Simulation summary

At the r2SCAN+U+rVV10 level, ScTi$_{3}$O$_{6}$ (No. 199) shows a net spin moment of 0.3 Bohr magnetons per atom.

According to r2SCAN, Ba$_{2}$O(O$_{2}$) (No. 123) has a net spin moment of 0.0 Bohr magnetons per atom.

According to r2SCAN+rVV10, RbAg$_{2}$PS$_{4}$ (No. 121) has a net spin moment of 0.0 Bohr magnetons per atom.

According to r2SCAN+U, Li$_{2}$Fe$_{2}$MoO$_{5}$ (No. 4) has a net spin moment of 0.0 Bohr magnetons per atom.

At the r2SCAN+rVV10 level, CsRbZrI6 (P-4n2) shows a net spin moment of 0.0 Bohr magnetons per atom.

At the r2SCAN level, KBaMn$_{2}$Bi$_{3}$ (No. 139) shows a net spin moment of 0.0 Bohr magnetons per atom.

At the r2SCAN+U level, Co$_{4}$O(PO$_{4}$)$_{2}$Cl (No. 9) shows a net spin moment of 0.0 Bohr magnetons per atom.

According to r2SCAN, EuSb3O8 (C2) has a net spin moment of 0.5 Bohr magnetons per atom.

According to PBE, LiGd$_{2}$MnO$_{6}$ (No. 14) has a net spin moment of 1.6 Bohr magnetons per atom.

According to r2SCAN+rVV10, TcCl$_{3}$ (No. 12) (remark: the magnetic order is undecided) has a net spin moment of 0.0 Bohr magnetons per atom.

At the PBE level, CeCu2Ge2 (I4/mmm, #139) shows a net spin moment of 0.0 Bohr magnetons per atom.

At the r2SCAN+rVV10 level, CsPF$_{6}$ (No. 225) shows a net spin moment of 0.0 Bohr magnetons per atom.

According to rev-vdW-DF2, TlOH (No. 156) has a net spin moment of 0.0 Bohr magnetons per atom.

At the r2SCAN+D4 level, AuSeBr (P21/c) shows a net spin moment of 0.0 Bohr magnetons per atom.

At the r2SCAN level, Na$_{2}$PtS$_{2}$ (No. 71) shows a net spin moment of 0.0 Bohr magnetons per atom.

At the PBEsol level, Cr$_{3}$RhN (No. 115) shows a net spin moment of 0.0 Bohr magnetons per atom.

According to r2SCAN, CaEuAs (No. 139) has a net spin moment of 0.0 Bohr magnetons per atom.

At the r2SCAN+rVV10 level, TlSnSbSe$_{3}$ (No. 173) shows a net spin moment of 0.0 Bohr magnetons per atom.

At the r2SCAN level, RbNiFeF$_{6}$ (No. 216) shows a net spin moment of 0.3 Bohr magnetons per atom.

According to r2SCAN+rVV10, LuBrF (No. 166) has a net spin moment of 0.0 Bohr magnetons per atom.

At the r2SCAN level, NbN (No. 216) shows a net spin moment of 0.0 Bohr magnetons per atom.

At the r2SCAN+U level, Rb$_{2}$CrCl$_{5}$ (No. 123) shows a net spin moment of 0.0 Bohr magnetons per atom.

At the r2SCAN level, Fe$_{2}$AsS$_{3}$ (No. 6) shows a net spin moment of 0.0 Bohr magnetons per atom.

At the HSE06 level, MnFeGaS4 (I-4, #82) shows a net spin moment of 0.0 Bohr magnetons per atom.

At the r2SCAN level, BeSc$_{2}$S$_{4}$ (No. 62) shows a net spin moment of 0.0 Bohr magnetons per atom.

At the PBE level, RhSbAs (No. 198) shows a net spin moment of 0.0 Bohr magnetons per atom.

At the PBE level, Ag2O (Immm) shows a net spin moment of 0.0 Bohr magnetons per atom.

At the r2SCAN level, Ba3In3Ge20 (Pm-3n) shows a net spin moment of 0.0 Bohr magnetons per atom.

According to r2SCAN+D4, Bi$_{2}$O$_{2}$Te (No. 139) has a net spin moment of 0.0 Bohr magnetons per atom.

At the r2SCAN+rVV10 level, K$_{3}$PdP$_{2}$I (No. 65) shows a net spin moment of 0.0 Bohr magnetons per atom.

At the r2SCAN level, BaYb$_{4}$O$_{5}$ (No. 87) shows a net spin moment of 0.0 Bohr magnetons per atom.

At the r2SCAN level, PaMg$_{2}$ (No. 166) shows a net spin moment of 0.3 Bohr magnetons per atom.